First-principles data

Compound; System; Functional; Remark; Result
SiO₂ on (110)-oriented Si; mean line of the regular Si atoms inside the amorphous SiO2 in a stack; r2SCAN ΔSCF on HSE06 geometries; "one small model of the interface; includes this model's interface dipole"; core-level Si 2p binding energy (from the valence band maximum of Si, calibrated to one measured line) 103.30 eV
sandwich of non-crystalline SiO₂ between molybdenum (110) slabs enriched in oxygen by 1.8 atoms per nm²; "Si atom (bonded to 4 O at 1.60 to 1.62 Å; 5.2 Å into the amorphous SiO2 from the electrode's outer plane) in a stack"; PBEsol ΔSCF on r2SCAN geometries; "atoms' shifts narrowly missed their lab check; one small model of the interface; the stack has a lower, rebuilt form; the oxide's binding energies are probably too high"; core-level Si 2p binding energy (from the Fermi level, calibrated to one measured line) 103.42 eV
sandwich of non-crystalline SiO₂ between ruthenium (0001) slabs enriched in oxygen by 1.1 atoms per nm²; "Si atom (bonded to 4 O at 1.61 to 1.65 Å; 2.7 Å into the amorphous SiO2 from the electrode's outer plane) in a stack"; LAK ΔSCF on r2SCAN geometries; "atoms' shifts narrowly missed their lab check; one small model of the interface; the oxide's binding energies are probably too high"; core-level Si 2p binding energy (from the Fermi level, calibrated to one measured line) 102.17 eV
SiO₂ on the {0001} faces of 4H-SiC (structural model 4); mean line of the regular Si atoms inside the amorphous SiO2 in a stack; PBEsol ΔSCF on HSE06 geometries; "one small model of the interface; includes this model's interface dipole"; core-level Si 2p binding energy (from the valence band maximum of 4H-SiC, calibrated to one measured line) 102.45 eV